Simulation summary

ScTl intermetallic in P4/mmm | G0W0 from r2SCAN | G0W0 electron lifetime at 2 eV 3.9 fs | G₀W₀ IMFP for 2 eV electrons 1.2 nm | G₀W₀ IMFP for 5 eV electrons 0.6 nm | G0W0 quasiparticle lifetime of holes 2 eV below the Fermi level 4.3 fs | hole IMFP at 2 eV (G0W0) 2.6 nm